First-principles data

compound	case	theory	remark	isotropic ¹⁷⁷Hf hyperfine coupling a [MHz]	axial ¹⁷⁷Hf hyperfine coupling b (A∥ = a + 2b) [MHz]
monoclinic hafnium oxide	Mg-on-Hf substitution neighboring a Sc-on-Hf substitution, charge 0, spin 1/2, about C1 symmetry, nucleus: Hf with 7 O at 2.03 to 2.30 Å, 2.3 Å from the atom with the most spin	PBEsol on HSE06 geometries	the isotropic part lacks core polarization	-4.77	0.77